Calculated properties

r2SCAN predicts that SrAl2Si2 (No. 164) has a volume per atom of 22.6 Å³/atom.
PBEsol predicts that Hf2N2S (No. 164) (at 6 GPa) has a volume per atom of 13.4 Å³/atom.